wurtzite GaN (P63mc), Li on Ga's site by DD-RSH-CAM (remark: this charge state isn't settled) → d<sub>min</sub>(Li–N), q = 0 1.91 Å, magnitude of the Li displacement from its lattice site for defect charge 0 0.16 Å, d<sub>min</sub>(Li–N), q = -1 1.97 Å, magnitude of the Li displacement from its lattice site for defect charge -1 0.19 Å, d<sub>min</sub>(Li–N), q = -2 2.00 Å, magnitude of the Li displacement from its lattice site for defect charge -2 0.01 Å
wurtzite aluminum nitride, substitutional lithium on the aluminum site (LiAl) by DD-RSH-CAM → d<sub>min</sub>(Li–N), q = +4 1.88 Å, magnitude of the Li displacement from its lattice site for defect charge +4 1.40 Å, d<sub>min</sub>(Li–N), q = 0 1.89 Å, magnitude of the Li displacement from its lattice site for defect charge 0 0.24 Å, d<sub>min</sub>(Li–N), q = -1 1.96 Å, magnitude of the Li displacement from its lattice site for defect charge -1 0.20 Å
silicon carbodiimide nitride (Aea2), interstitial lithium (Li<sub>i</sub>) by DD-RSH-CAM → d<sub>min</sub>(Li–N), q = +1 2.16 Å
α-Si3N4 (P31c), interstitial Li by DD-RSH-CAM → d<sub>min</sub>(Li–N), q = +1 2.21 Å
ordered In<sub>0.125</sub>Al<sub>0.875</sub>N (Cm), interstitial lithium (Li<sub>i</sub>), an ordered alloy by HSE06 → d<sub>min</sub>(Li–N), q = +1 1.87 Å